Computed values

| Compound | System | Method | Remark | Result |
|---|---|---|---|---|
| low-density a-InGaZnO4 (ρ = 5.24 g/cm³) | In atom (neighbours O at 2.06, 2.08, 2.09, 2.15 and 2.16 Å; nearest metal Ga at 2.93 Å; 4.96 Å from the defect) at an O vacancy holding one H (charge 0; as H on metal; the missing O was bonded to 1 In, 1 Ga and 1 Zn; nearest metals Ga at 1.9 Å, Zn at 2.3 Å, In at 2.3 Å, Zn at 2.7 Å and In at 3.2 Å) | LAK on r²SCAN geometries | not checked against measurements; a learned potential made the glass; it may ionize in a larger cell; the isotropic part lacks core polarization; this form is never the stable one in HSE06 | A_iso(¹¹⁵In) 41.1 MHz; ¹¹⁵In HFCC (smallest-magnitude principal component) 40.8 MHz; principal ¹¹⁵In hyperfine coupling constant of intermediate magnitude 41.1 MHz; principal hyperfine parameter A_ii of ¹¹⁵In (largest in magnitude) 41.3 MHz |
| amorphous SiO2 after drying, with 1.4 free OH/nm² and exposed, strained Si centers | C atom (in C4H10O3P; bonded to 2 H and 2 C; C-C 1.52 to 1.53 Å) of reacted BuPO3H2 (split into C4H10O3P (on Si) and H (on O)), adsorption density 0.69 nm⁻² | r²SCAN+rVV10 | one small patch, and a learned potential made the glass; the surface is metastable, as it has a lower form; other products may be lower | carbon–hydrogen bond length 1.10 Å; height relative to the topmost heavy atom of the surface before adsorption 2.1 Å |
| Si | C-Au pair (CSi–AuSi), charge +1, Cs but nearly C3v symmetry, local vibrational mode: the highest of 2, mainly a stretch of Si-C | RPBE at r²SCAN's lattice | - | harmonic vibrational frequency (64-site supercell, single k-point) 689 cm^-1 |
| bare Ru(0001) | inhibitor layer of methanesulfonic acid (bound by MeSO3H → CH3SO3* + ½ H2), 1.57 nm² cell | rev-vdW-DF2//r²SCAN+rVV10 | r2SCAN+rVV10 missed its lab check on layers' densities and losses | reaction energy per additional molecule on increasing the coverage from 3.8 to 4.4 nm⁻² -1.80 eV; reaction energy per additional molecule on increasing the coverage from 4.4 to 5.1 nm⁻² -1.69 eV; reaction energy per additional molecule on increasing the coverage from 5.1 to 5.7 nm⁻² -0.95 eV; reaction energy per additional molecule on increasing the coverage from 5.7 to 6.3 nm⁻² 1.10 eV |
| clean monoclinic HfO2(-111) slab | Si atom (in SiH3; bonded to 3 H, and to O of the surface) of reacted Si2H6 (split into SiH3 (on O) and SiH3 (on Hf)), adsorption density 0.76 nm⁻² | HSE06 ΔSCF on r²SCAN+rVV10 geometries | not checked against measurements; other products may be lower | Si 2p3/2 XPS chemical shift referenced to the Si atom bonded to Si and 3 H in the free Si2H6 molecule 0.41 eV |